Simulation summary

[r²SCAN] Ti7GaC8 (space group Fm-3m): shear modulus of elasticity = 152 GPa, elastic modulus (E) = 380 GPa